DFT results

CH2CCH on the Si-terminated (111) surface of CoSi2 by rev-vdW-DF2 (remark: this method missed its lab check) => formation energy relative to CH4(g) and H2(g) 3.43 eV
bond scission of adsorbed BCl2 that gives BCl* and Cl* on ruthenium (0001) by harmonic transition-state theory on RPBE//rev-vdW-DF2 => log10 k_fwd (s⁻¹) at 200 °C 11.7, log10 k_fwd (s⁻¹) at 300 °C 11.8, log10 k_fwd (s⁻¹) at 400 °C 11.9, log10(k_rev/s⁻¹) at 300 °C, per site at unit coverages 1.9
bare Co(0001), C atom (in CO; bonded to O, and to 3 Co of the surface) of the adsorbed product of the step Ru(dmbd)(CO)3 → Ru(dmbd)(CO)2* + CO* (dmbd = 2,3-dimethylbutadiene), coverage 1.19 per nm² by RPBE ΔSCF on r2SCAN+rVV10 geometries (remark: not checked against measurements; the product may have lower forms) => chemical shift ΔEb of the C 1s photoelectron line, aligned to vacuum by adding the pre-adsorption work function and referred to C attached to O and Ru in gas-phase Ru(dmbd)(CO)3 -2.82 eV
Nb in Im-3m, no. 229, pure shear stress on the (110) plane in the [1-11] direction by RPBE (remark: not checked against measurements) => engineering shear strain at peak shear stress 21 %